First-principles data

When Sn₂Si₆C₅Ge₃ (Pm) is calculated with optB88-vdW, the density of states within about 0.4 eV of the Fermi energy is 0.162 states/eV per atom. We ran DFT-HSE06 on a (0001) slab of MnNi₃ (R3̄m) (16.2 Å thin film) (remark: doubtful) and found that its WF is 3.98 eV. We ran DFT-HSE06 on CoAgAl₂ (I4̄m2) and found that its computed E_gap is 0.00 eV. We ran DFT-HSE06 on a (100) slab of V₇Rh (I4/mmm) (10.4 Å thin film) and found that its computed E_gap is 0.00 eV.